1. Ca2Sb (I4/mmm): r2SCAN magnetic moment 0.00 Bohr magnetons per atom
2. CdPt$_{3}$O$_{6}$ (Cmmm): r2SCAN magnetic moment 0.00 Bohr magnetons per atom
3. Li$_{2}$CuSiP (Amm2): PBE magnetic moment 0.00 Bohr magnetons per atom
4. GaAl$_{2}$N$_{3}$ (P3m1): r2SCAN magnetic moment 0.00 Bohr magnetons per atom
5. NaSrBiF6 (P3): r2SCAN magnetic moment 0.00 Bohr magnetons per atom
6. SrMg2Hg (Cmcm): r2SCAN magnetic moment 0.00 Bohr magnetons per atom
7. InBP2O8 (I-4): r2SCAN magnetic moment 0.00 Bohr magnetons per atom
8. MgCuP (Pnma): r2SCAN+rVV10 magnetic moment 0.00 Bohr magnetons per atom
9. CaGeN$_{2}$ (P2$_{1}$2$_{1}$2$_{1}$): LDA magnetic moment 0.00 Bohr magnetons per atom
10. Sr3As14 (P21/c): r2SCAN+rVV10 magnetic moment 0.00 Bohr magnetons per atom
11. Na13Ca3C2P2 (P4/mmm): r2SCAN magnetic moment 0.00 Bohr magnetons per atom
12. trigonal Na$_{4}$Ti$_{5}$O$_{12}$: r2SCAN magnetic moment 0.00 Bohr magnetons per atom
13. TiNiP (Pnma): PBEsol magnetic moment 0.00 Bohr magnetons per atom
14. ScOF (Pca2$_{1}$): r2SCAN magnetic moment 0.00 Bohr magnetons per atom
15. Y$_{3}$Mg$_{2}$Al (P$\bar{3}$m1): PBEsol magnetic moment 0.00 Bohr magnetons per atom
16. KIBr$_{4}$ (I4/mcm): r2SCAN+rVV10 magnetic moment 0.00 Bohr magnetons per atom